- Y3AgAuIn [I4/mmm]: LAK (remark: doubtful: it includes the strain energy of another functional's geometry) enthalpy of mixing ΔH_mix from the P4/mmm end members Y3Ag2In and Y3Au2In -1.735 meV per atom